SiOCH model surface of methylated a-SiO$_2$ (2.8 Si-CH$_3$/nm², 1.4 OH/nm²), reaction O-[C5H15N2Si]* + Ru(EtCp)2 → O-Ru(EtCp)* + [C5H15N2Si]EtCp (Ru(EtCp)2 = bis(ethylcyclopentadienyl)ruthenium) at a full inhibitor layer of tris(dimethylamino)(methyl)silane (bound by SiMe(NMe2)3 + H* → SiC5H15N2* + C2H7N; 0.7 per nm²), 1.45 nm² cell, gas at 10 Pa by transition-state theory on HSE06-D3(BJ)//r2SCAN+rVV10 (remark: not checked against measurements; from a constrained structure, not a true saddle; one patch of a glass that a learned potential made; the final products' energy is unknown; the slab may have a lower form; with estimated vibrations) → log10 of the net rate per site in s⁻¹, ignoring competing reactions (150 °C) -45.6, log10 of the net rate per site in s⁻¹, ignoring competing reactions (250 °C) -37.1, log10 of the net rate per site in s⁻¹, ignoring competing reactions (350 °C) -31.3
β-Si3N4(0001) with 6.0 OH and 6.0 NH per nm², carrying the product of Ru(dmbd)(CO)3 → Ru(dmbd)(CO)2* + CO, reaction Ru(dmbd)(CO)2* + H2 → Ru(dmbd)(CO)2(H2) (which leaves the surface), 1.50 nm² cell, gas at 10 Pa by transition-state theory on ωB97M-V//r2SCAN+rVV10 (remark: not checked against measurements; the saddle may be that of another motion; the slab has a lower form) → log10 of the net rate per site in s⁻¹, ignoring competing reactions (150 °C) -0.8, log10 of the net rate per site in s⁻¹, ignoring competing reactions (250 °C) 0.3, log10 of the net rate per site in s⁻¹, ignoring competing reactions (350 °C) 1.0, log10 of the net rate per site in s⁻¹, ignoring competing reactions (450 °C) 1.5